Simulation summary

crystal; space group; system; functional; remark; result
ScTaCo; P4/nbm; -; GGA-PBEsol; -; bulk modulus K 143 GPa
SiC2N4; Pn-3m; +3.6% biaxial strain in the (111) plane; GW (G0W0 from HSE06); doubtful: the step to a band edge, which was taken from another method's bands, may not hold here; calculated lowest direct bandgap 6.933 eV